Simulation summary

Compound, Case, Method, Remark, Result
gaseous Ir(PF3), name: (trifluorophosphine)iridium, ωB97X-D3(BJ), -, Hirshfeld charge on the Ir atom -0.03 e; Hirshfeld charge on the trifluorophosphine ligand 0.03 e; Hirshfeld spin population on the Ir atom 1.02; Hirshfeld spin population on the trifluorophosphine ligand -0.01
gaseous IrO2(OH)2⁻, "singlet, anion of: dihydroxodioxoiridium", ωB97X-D3(BJ), -, Hirshfeld charge on the Ir atom 0.38 e; Hirshfeld charge on each lone O on the central Ir -0.34 e; Hirshfeld charge on each hydroxo ligand -0.35 e
gaseous IrOI2, name: diiodooxoiridium, ωB97X-D3(BJ), -, Hirshfeld charge on the Ir atom 0.23 e; Hirshfeld charge on the O atom -0.17 e; Hirshfeld charge on each I atom -0.03 e; Hirshfeld spin population on the Ir atom 0.58; Hirshfeld spin population on the O atom 0.38; Hirshfeld spin population on each I atom 0.02
gaseous Ir(C2H4)⁻, "singlet, anion of: (ethylene)iridium", ωB97X-D3(BJ), a ground state's spin is unsure, Hirshfeld charge on the Ir atom -0.55 e; Hirshfeld charge on the ethylene ligand -0.45 e
gaseous IrCp(thf)⁺, "doublet, cation of: (cyclopentadienyl)(tetrahydrofuran)iridium", ωB97X-D3(BJ), -, Hirshfeld charge on the Ir atom 0.23 e; Hirshfeld charge on the cyclopentadienyl ligand 0.36 e; Hirshfeld charge on the tetrahydrofuran ligand 0.41 e; Hirshfeld spin population on the Ir atom 0.76; Hirshfeld spin population on the cyclopentadienyl ligand 0.20; Hirshfeld spin population on the tetrahydrofuran ligand 0.04
gaseous Ir(MeCp)(C2H4)2, name: bis(ethylene)(methylcyclopentadienyl)iridium, ωB97X-D3(BJ), -, Hirshfeld charge on the Ir atom 0.20 e; Hirshfeld charge on the methylcyclopentadienyl ligand 0.04 e; Hirshfeld charge on each ethylene ligand -0.12 e
gaseous Ir(OH)3⁻, "doublet, anion of: trihydroxoiridium", ωB97X-D3(BJ), -, Hirshfeld charge on the Ir atom 0.02 e; least positive Hirshfeld charge on one hydroxo ligand -0.36 e; most positive Hirshfeld charge on one hydroxo ligand -0.30 e; Hirshfeld spin population on the Ir atom 0.79; lowest Hirshfeld spin population on one hydroxo ligand -0.01; highest Hirshfeld spin population on one hydroxo ligand 0.11
gaseous IrH2Cl2⁻, "singlet, anion of: dichlorodihydridoiridium", ωB97X-D3(BJ), -, Hirshfeld charge on the Ir atom -0.03 e; Hirshfeld charge on each H atom -0.04 e; Hirshfeld charge on each Cl atom -0.44 e